Simulation summary

With r²SCAN+U+rVV10, we obtain for trigonal Cs3Cu2CdBr9 (P-3m1) a Cu 3d projected DOS at the Fermi level (states/eV per Cu atom) of 0.57, a Cd 4d projected DOS at the Fermi level (states/eV per Cd atom) of 0.026 and a Br 4p projected DOS at the Fermi level (states/eV per Br atom) of 0.32. With DFT-r2SCAN, we obtain for orthorhombic VFe2Ir5 (Fmm2) a V 3d projected DOS at the Fermi level (states/eV per V atom) of 1.05, a Fe 3d projected DOS at the Fermi level (states/eV per Fe atom) of 0.56 and an Ir 5d projected DOS at the Fermi level (states/eV per Ir atom) of 0.57. Calculations on trigonal Ni2SnTe3 (P-3m1) with r²SCAN+rVV10 yield a Ni 3d projected DOS at the Fermi level (states/eV per Ni atom) of 0.61, a Sn 5s projected DOS at the Fermi level (states/eV per Sn atom) of 0.070, a Sn 5p projected DOS at the Fermi level (states/eV per Sn atom) of 0.67, a Te 5s projected DOS at the Fermi level (states/eV per Te atom) of 0.042 and a Te 5p projected DOS at the Fermi level (states/eV per Te atom) of 0.45. Calculations on Sr3Ag5In6 (Pmmn) with DFT-r2SCAN yield a Sr 4d projected DOS at the Fermi level (states/eV per Sr atom) of 0.45, an Ag 4d projected DOS at the Fermi level (states/eV per Ag atom) of 0.051, an In 5s projected DOS at the Fermi level (states/eV per In atom) of 0.058 and an In 5p projected DOS at the Fermi level (states/eV per In atom) of 0.49. Calculations on KPuIrO6 (Imma) with r²SCAN+U yield a Pu 6d projected DOS at the Fermi level (states/eV per Pu atom) of 0.024, a Pu 5f projected DOS at the Fermi level (states/eV per Pu atom) of 0.28, an Ir 5d projected DOS at the Fermi level (states/eV per Ir atom) of 0.59 and an O 2p projected DOS at the Fermi level (states/eV per O atom) of 0.11. With r²SCAN+U, we obtain for SrYFe2O6 (Pmn21) a Sr 4d projected DOS at the Fermi level (states/eV per Sr atom) of 0.010, an Y 4d projected DOS at the Fermi level (states/eV per Y atom) of 0.013, a Fe 3d projected DOS at the Fermi level (states/eV per Fe atom) of 0.27 and an O 2p projected DOS at the Fermi level (states/eV per O atom) of 0.24. Calculations on cubic Ti3InH (Pm-3m) with DFT-r2SCAN yield a Ti 3d projected DOS at the Fermi level (states/eV per Ti atom) of 1.23, an In 5s projected DOS at the Fermi level (states/eV per In atom) of 0.008, an In 5p projected DOS at the Fermi level (states/eV per In atom) of 0.31 and a H 1s projected DOS at the Fermi level (states/eV per H atom) of 0.005. With DFT-r2SCAN, we obtain for orthorhombic Zr3Au4Zn4 (Immm) a Zr 4d projected DOS at the Fermi level (states/eV per Zr atom) of 1.03, an Au 5d projected DOS at the Fermi level (states/eV per Au atom) of 0.074 and a Zn 3d projected DOS at the Fermi level (states/eV per Zn atom) of 0.008.